crystal & space group & case & method & calculated direct gap E$_g$,dir [eV] & expt. \\
\hline
Li3BrICl & Cc & +1.5% biaxial strain in the (100) plane, other dimensions held & GW (G₀W₀@r2SCAN) & 6.984 & - \\
LaCuOS & P4/nmm & at 5 GPa & DFT-PBEsol & 1.469 & LaCuOS (ZrCuSiAs type, P4/nmm) at ambient pressure: band gap 3.1 eV \\